Simulation summary

Q: What does DFT (PBEsol) give for half-Heusler NiScSb (space group F-43m, cubic)?
A: The computed smallest direct gap is 1.296 eV.

Task: estimate the DFT (PBEsol) result for a neutral Pt vacancy defect (site 2 of 5) in Pt12Mn3Hf (space group P4/mmm, tetragonal) (supercell of 32 atoms).
Answer: density of states within about 0.4 eV of the Fermi level 0.764 states/eV per atom, spin polarisation near the Fermi level 29.53 % and largest spin moment on one atom 3.855 μB

Task: estimate the DFT (PBEsol) result for AlCu4Pt3(11-20) surface (space group R3m, rhombohedral) (5.4 Å thick).
Answer: density of states within about 0.2 eV of the Fermi level 0.746 states/eV per atom

Q: What does SevenNet-0 (machine-learned potential) give for Sn6S2SeTe3 (space group C2/m, monoclinic) (remark: without LO-TO splitting)?
A: The highest zone-center phonon frequency is 144 cm⁻¹.

Q: What does r2SCAN meta-GGA give for ordered AlAs0.4Sb0.6(010) surface (space group Cm, monoclinic) (6.3 Å thick)?
A: The electron affinity is 4.92 eV.

Task: estimate the DFT (PBEsol) result for HfCs2Cl4Br2(110) surface (space group C2/m, monoclinic) (12.7 Å thick).
Answer: ionization potential 5.99 eV

Task: estimate the r2SCAN meta-GGA result for substitutional Cd on the Ga site in GaInBa2O5 (space group Ima2, orthorhombic) (substitution level 1/4) (remark: doubtful: the moment doesn't fit the electron count, so bands are partly filled on this k-mesh).
Answer: net spin moment of the cell 0.779 μB and largest spin moment on one atom 0.140 μB

Q: What does HSE06 hybrid DFT give for substitutional Al on the Cd site in Zn2Hg2CdS5 (space group R3m, rhombohedral) (substitution level 1/4)?
A: The substitution energy is -0.28 eV.

Q: What does HISS give for a sheet of In2ZrI6 (space group R-3) (2 layers)?
A: The computed band gap is 2.22 eV.

Task: estimate the DFT-LDA result for the (001) surface of Ag4Cu (space group C2/c) (6.9 Å film).
Answer: work function 4.85 eV

Q: What does MACE-MPA-0 (machine-learned potential) give for substitutional Sn on the As site (site 2 of 2) in In3N2As (space group P3m1, trigonal) (substitution level 1/6)?
A: The substitution energy is 1.10 eV.

Task: estimate the r2SCAN meta-GGA result for a neutral Sn vacancy (6-fold site) in SnSTe (space group Imma) (36-atom cell).
Answer: density of states within about 0.4 eV of the Fermi level 0.186 states/eV per atom

Q: What does HISS give for ordered Mg0.5Zn0.5La (space group P4/mmm, tetragonal)?
A: The density of states within about 0.2 eV of the Fermi level is 0.694 states/eV per atom and the mean Fermi velocity is 3.685 10⁵ m/s.

Task: estimate the HSE06 hybrid DFT result for a neutral Al vacancy defect (site 2 of 4) in Al2GaN2P (space group P1, triclinic) (supercell of 24 atoms) (remark: doubtful).
Answer: net spin moment of the cell 0.333 μB and largest spin moment on one atom 0.246 μB

Task: estimate the HSE06 hybrid DFT result for ScNi4Cu (space group F-43m).
Answer: density of states within about 0.4 eV of the Fermi level 0.535 states/eV per atom

Task: estimate the DFT (PBEsol) result for a film with its surfaces parallel to the (100) planes of AlCa2F8 (about 13 Å thick, orientation given in the ordered crystal's axes, with strontium in place of the outermost calcium).
Answer: mean distance to the nearest neighbour 1.980 Å, height between the outermost atoms 11.43 Å and distance from a replaced site to the nearest atom of the rest of the film 2.267 Å